formula	space group	case	method	ionization potential (IP) [eV]
ordered In₀.₂₅Al₀.₇₅As	Cm, No. 8	(010) surface plane, 10.2 Å thin film	HSE06@PBE	5.61
lead monoselenide	Cmcm, No. 63	atomically thin sheet, layer count 3	DFT-PBE	4.33
ordered InP₀.₅As₀.₅	R3m, No. 160	(11-20) surface plane, 6.3 Å thin film	DFT (r2SCAN)	5.25
thortveitite-type indium digermanate	-	(110) surface plane, 10.6 Å thin film	DFT-PBE	7.38
diantimony tritelluride	-	atomically thin sheet	DFT (r2SCAN)	5.10
Mg1 S1 Se4 Zn4	R3m, No. 160	(11-20) surface plane, 8.1 Å thin film	DFT-PBE	5.87
Mg2 S3 Sn1	P-3m1, No. 164	(10-10) surface plane, 13.1 Å thin film	optB86b-vdW	4.44
C1 Ge2 Si3	I-4m2, No. 119	(100) surface plane, 5.5 Å layer with hydrogen surface passivation	DFT-PBEsol	4.14
carbon	-	O_C defect in a sheet, substituted fraction x = 1/32	DFT-PBEsol	4.04
cadmium(II) selenide	-	(110)-oriented slab, around 13 Å in thickness	PBE+D4	5.75
Mg3SSeTe	P3m1	(11-20) surface, 8.6 Å film	DFT (LDA)	5.92
ordered In₀.₅Ga₀.₅Sb	Pmn2₁, No. 31	(100) surface plane, 8.9 Å thin film	hybrid DFT (HSE06)	4.96